tetragonal Nb3Si2(110)/tetragonal InGaAs2(112) [zincblende (110)] interface by r²SCAN+rVV10 with HSE06 band edges (remark: this method failed a lab check: a barrier's change between two metals on one substrate) -> n-SBH -0.10 eV, p-SBH 0.66 eV
a-Y2Zr2O7 on top of Ge by r²SCAN with hybrid band edges (remark: a learned potential made the glass; this method failed its lab check) -> conduction band discontinuity (insulator relative to the semiconductor) 2.474 eV, valence band discontinuity (hole barrier) 2.634 eV
tetragonal Hf2Si(101)/tetragonal HfO2(001) interface by r²SCAN+rVV10 with HSE06 band edges (remark: this method failed a lab check: a barrier's change between two metals on one substrate) -> n-SBH 1.66 eV, p-SBH 4.64 eV
hexagonal Hf(10-10)/c-BN(110) interface by r²SCAN+rVV10 with HSE06 band edges (remark: this method failed a lab check: a barrier's change between two metals on one substrate) -> n-SBH 2.98 eV, p-SBH 2.81 eV
Cl interstitial at the interface between Ti3SiC2(0001) and 4H-SiC(0001), 3.05×10¹⁴ atoms/cm² by r2SCAN (remark: the cell has a built-in field; a lone dopant may differ; an idealized interface; this method failed its lab check on Si and Ge) -> Schottky barrier height for electrons 0.73 eV, p-type Schottky barrier height 1.87 eV
tetragonal MoSi2(001)/rhombohedral MoS2(0001) interface by r²SCAN+rVV10 with HSE06 band edges (remark: this method failed a lab check: a barrier's change between two metals on one substrate) -> n-SBH 0.60 eV, p-SBH 0.81 eV
β-WP2(010)/stannite Ag2ZnSnS4(103) interface by r²SCAN+rVV10 with HSE06 band edges (remark: this method failed a lab check: a barrier's change between two metals on one substrate) -> n-SBH 0.21 eV, p-SBH 1.11 eV
NbB2 on 4H-SiC(0001) by r²SCAN with HSE06 band edges (remark: this method failed its lab check) -> n-SBH 0.30 eV, p-SBH 2.84 eV
Pm-3n Mo3Ge(111) on P-3m1 Pr2O2Se(0001) by r²SCAN+rVV10 with HSE06 band edges (remark: this method failed a lab check: a barrier's change between two metals on one substrate; 4f levels left out) -> n-SBH 0.98 eV, p-SBH 2.02 eV
V3Rh on InAlAs2(110) by r²SCAN with HSE06 band edges (remark: this method failed its lab check) -> n-SBH 0.51 eV, p-SBH 0.85 eV
tetragonal Ti5Si4(001)/tetragonal SnO2(110) interface by r²SCAN+rVV10 with HSE06 band edges (remark: this method failed a lab check: a barrier's change between two metals on one substrate) -> n-SBH -0.21 eV, p-SBH 3.06 eV
C49-TiSi2 on a Si(110) substrate, with Sb segregation by r²SCAN with HSE06 band edges (remark: this method failed its lab check) -> n-SBH 0.25 eV, p-SBH 0.87 eV